Calculated properties

Compound; Space group; Case; Method; Result
KAu3S2; R-3m, no. 166; -; vdW-DF-C09; wavenumber of the lowest-lying optical phonon at the Brillouin zone centre (negative if imaginary) 75.72 1/cm
Cd2Hg2ZnSe3S2; Cm, no. 8; biaxially strained by +1% in the (100) plane; Stillinger-Weber (force field); cell volume per atom 25.9 Å³/atom